Simulation summary

Formula & System & Functional & Remark & Quadrupole coupling C_Q of ⁶⁷Zn [MHz] \\
\hline
amorphous InGaZnO4 of low density (4.75 g/cm³) & Zn atom (bonded to 4 O at 1.91 to 2.06 Å), defect-free, quenched sample 5 & HSE06 on r²SCAN geometries & such values missed their lab check; a learned potential made the glass & -19.8 \\